## ScTe3 (Cmcm, no. 63)
r2SCAN+rVV10 results
spectral bandwidth of optical hyperbolicity: 1.34 eV
chroma C*: 2
color coordinate L*: 76
colour coordinate a*: 1
colour coordinate b*: 1
minimum plasma energy over polarizations: 0.63 eV

## MgCd3 (Pm-3m)
r²SCAN results
spectral bandwidth of optical hyperbolicity: 0.00 eV
chroma C*: 3
color coordinate L*: 95
colour coordinate a*: -3
colour coordinate b*: 0.0
minimum plasma energy over polarizations: 9.26 eV

## Pd5B (P2_1/c, no. 14)
r²SCAN results
spectral bandwidth of optical hyperbolicity: 0.00 eV
chroma C*: 5
color coordinate L*: 81
colour coordinate a*: 0.00
colour coordinate b*: 5
minimum plasma energy over polarizations: 4.67 eV

## Sr2Ca3Si5 (Cmcm)
r²SCAN results
spectral bandwidth of optical hyperbolicity: 0.00 eV
chroma C*: 5
color coordinate L*: 69
colour coordinate a*: -5
colour coordinate b*: -2
minimum plasma energy over polarizations: 1.59 eV

## Li3CaMgGe4 (Amm2)
r²SCAN results
spectral bandwidth of optical hyperbolicity: 0.84 eV
chroma C*: 9
color coordinate L*: 88
colour coordinate a*: -2
colour coordinate b*: 9
minimum plasma energy over polarizations: 1.84 eV

## Th6IrS4 (Cmcm)
r²SCAN results
spectral bandwidth of optical hyperbolicity: 0.00 eV
chroma C*: 17
color coordinate L*: 79
colour coordinate a*: 2
colour coordinate b*: 17
minimum plasma energy over polarizations: 1.88 eV

## arsenic monoselenide (I4/mmm, no. 139)
r²SCAN results
spectral bandwidth of optical hyperbolicity: 0.47 eV
chroma C*: 2
color coordinate L*: 83
colour coordinate a*: 0.00
colour coordinate b*: 2
second-highest principal plasma energy divided by the highest: 1

## AsTe3 (R-3m, no. 166)
r2SCAN+rVV10 results
spectral bandwidth of optical hyperbolicity: 0.00 eV
chroma C*: 1
color coordinate L*: 98
colour coordinate a*: 0.00
colour coordinate b*: 1
minimum plasma energy over polarizations: 10.36 eV

## ScIr3B (Pm-3m, no. 221)
r²SCAN results
spectral bandwidth of optical hyperbolicity: 0.00 eV
chroma C*: 9
color coordinate L*: 74
colour coordinate a*: -2
colour coordinate b*: -8
minimum plasma energy over polarizations: 4.05 eV

## Li2PtAl3O6 (R-3m, no. 166)
r²SCAN results
spectral bandwidth of optical hyperbolicity: 1.17 eV
chroma C*: 6
color coordinate L*: 42
colour coordinate a*: 0.00
colour coordinate b*: -6
minimum plasma energy over polarizations: 0.00 eV

## Ca2P (R-3m, no. 166)
r²SCAN results
spectral bandwidth of optical hyperbolicity: 0.00 eV
chroma C*: 18
color coordinate L*: 53
colour coordinate a*: 1
colour coordinate b*: -18
minimum plasma energy over polarizations: 1.92 eV

## Pt2ZnGa2Ge (Pnma, no. 62)
r²SCAN results
spectral bandwidth of optical hyperbolicity: 0.00 eV
chroma C*: 27
color coordinate L*: 87
colour coordinate a*: 0.00
colour coordinate b*: 27
minimum plasma energy over polarizations: 6.68 eV